We ran PET-MAD-S 1.6 (machine-learned potential) on InTa₃B [Pm3̄m] and found that its isotropic shear modulus μ (Hill approximation) is 56.15 GPa, its VRH Young's modulus is 153.3 GPa, its elastic constant C11 is 330.3 GPa, its elastic constant C12 is 119.8 GPa, its elastic constant C44 is 35.84 GPa and its Poisson's ratio (Voigt–Reuss–Hill average) is 0.365.

When NiCo₂W [I4/mmm] is calculated with SevenNet-0 (machine-learned potential), the isotropic shear modulus μ (Hill approximation) is 70.76 GPa, the VRH Young's modulus is 193.3 GPa, the elastic constant C11 is 285.2 GPa, the elastic constant C12 is 221.5 GPa, the elastic constant C13 is 213.4 GPa and the elastic constant C33 is 295.9 GPa.